HSE predicts that Pb₂Sb₂S₃Po₂ (P-3m1) (remark: doubtful: it includes the strain energy of another functional's geometry) has an E_form of -0.3 eV/atom.
optB88-vdW gives 2H-TaS₂ ([1-100] axis strained by +2.4%, remaining dimensions unchanged) a near-Fermi-level density of states (DOS, window half-width ≈ 0.2 eV) of 0.847 states/eV per atom, an E_strain of 7.099 meV per atom and a uniaxial stress (tension positive) of 4.585 GPa.
LAK predicts that Ca₂RuBiO₆ (C2/m) (remark: doubtful: it includes the strain energy of another functional's geometry) has an E_form of -2.1 eV/atom.
LDA predicts that BaAlO₃ (Pm-3m) has a computed E_gap of 0.0 eV.
rVV10 gives monoclinic ferrocene (C₁₀H₁₀Fe) (pressure: 2 GPa) a volume of 8 Å3/atom.
r²SCAN gives Mo₄CuGeC₂ (P-6m2) a volume of 13 Å3/atom.
HSE predicts that LiSr4TaNb2O12 (I4/mmm) has an E_form of -3.0 eV/atom.
optPBE-vdW gives Sc₂PSe (Pmmn) (-0.75% equibiaxial strain in (001)) a volume of 20 Å3/atom.